Sc$_2$Co$_2$Zn(1 0 0) (Immm, #71), 11.8 Å slab | r2SCAN+rVV10 | surface energy: 2.02 J/m2
AlBiO$_4$(1 0 0) (Cmmm, #65), 6.5 Å slab | HSE06 (remark: doubtful: it includes the strain energy of another functional's geometry) | surface energy: 1.62 J/m2
Au$_2$GaSb(1 1 0) (I$\bar{4}$2d, #122), 8.0 Å slab | PBEsol (remark: doubtful: the cells may differ in a second way, such as a distortion that only some of them made, so their differences needn't come from the stated change) | surface energy: 0.52 J/m2
TiNi$_5$Cu$_2$(1 0 0) (I4/mmm, #139), 9.0 Å slab | HSE06 (remark: doubtful: it includes the strain energy of another functional's geometry) | surface energy: 2.13 J/m2
Y$_6$Zn$_5$Al(0 1 0) (Cmmm, #65), 22.5 Å slab | optPBE-vdW (remark: doubtful: it includes the strain energy of another functional's geometry) | surface energy: 1.11 J/m2
yttrium fluoride(0001) (P$\bar{3}$c1, #165), 3.5 Å slab | HISS+SOC (remark: doubtful: it includes the strain energy of another functional's geometry) | surface energy: 0.52 J/m2
RuSnSe(0 1 0) (P2$_1$/c, #14), 9.4 Å slab | r²SCAN | surface energy: 0.75 J/m2
TaCu2Al (P4/mmm), (110) surface, 8.1 Å film | PET-OMat-S (machine-learned potential) | surface energy: 1.78 J/m2
Y$_2$Cr$_2$CSi$_2$(1 0 0) (C2/m, #12), 4.3 Å slab | optPBE-vdW (remark: doubtful: it includes the strain energy of another functional's geometry) | surface energy: 2.36 J/m2
HgC$_4$N$_2$H$_4$Br$_2$(1 0 0) (C2/m, #12), 17.9 Å slab | MS2 (remark: doubtful: it includes the strain energy of another functional's geometry) | surface energy: 0.06 J/m2
EuAl$_2$Ge$_2$(11$\bar{2}$0) (P$\bar{3}$m1, #164), 4.2 Å slab | HSE06 (remark: doubtful: it includes the strain energy of another functional's geometry) | surface energy: 0.85 J/m2
SrAgAl$_2$Si(0 1 0) (Imm2, #44), 10.9 Å slab | vdW-DF-C09 (remark: doubtful: it includes the strain energy of another functional's geometry) | surface energy: 1.20 J/m2
CrNi$_2$(0 0 1) (I4/mmm, #139), 16.0 Å slab | r2SCAN+rVV10 (remark: doubtful: it includes the strain energy of another functional's geometry) | surface energy: 2.80 J/m2
Hf$_3$Co$_2$Au$_3$(10$\bar{1}$0) (P$\bar{6}$2m, #189), 6.0 Å slab | PBEsol | surface energy: 2.46 J/m2
ScAu$_2$Al(1 1 0) (Fm$\bar{3}$m, #225), 6.9 Å slab | r2SCAN+D3(BJ) | surface energy: 1.49 J/m2
Cs$_2$TlAs(0 1 0) (P2$_1$/m, #11), 7.5 Å slab | PBEsol | surface energy: 0.23 J/m2
Sc$_3$Pd$_2$Al$_3$Si(10$\bar{1}$0) (P$\bar{6}$2m, #189), 6.1 Å slab | WC (remark: doubtful: it includes the strain energy of another functional's geometry) | surface energy: 1.77 J/m2
Ir3Pt (R-3m), (11-20) surface, 5.5 Å film | PET-MAD-S 1.6 (machine-learned potential) | surface energy: 2.77 J/m2
La$_2$AlSi(0 1 0) (Amm2, #38), 4.5 Å slab | HSE06 (remark: doubtful: it includes the strain energy of another functional's geometry) | surface energy: 1.11 J/m2
Cs2ThI6 (P-3m1), (10-10)-oriented surface, film thickness 14.5 Å | r²SCAN | surface energy: 0.07 J/m2
Zr5C4N (Immm), (010) surface, 7.0 Å film | HSE06 (remark: doubtful: it includes the strain energy of another functional's geometry) | surface energy: 1.73 J/m2
InGa3BP5 (R3m), (11-20) surface, 5.7 Å film | rev-vdW-DF2 (remark: doubtful: it includes the strain energy of another functional's geometry) | surface energy: 0.71 J/m2
Ni$_4$InSn$_6$(0 0 1) (I$\bar{4}$2m, #121), 4.7 Å slab | optB86b-vdW (remark: doubtful: it includes the strain energy of another functional's geometry) | surface energy: 0.96 J/m2
α-cristobalite silica(0 0 1), 8.8 Å slab | BKS (force field) | surface energy: 3.12 J/m2; vs measured: SiO2 (amorphous): mean surface energy 0.259 J/m² (296 K, heat of solution)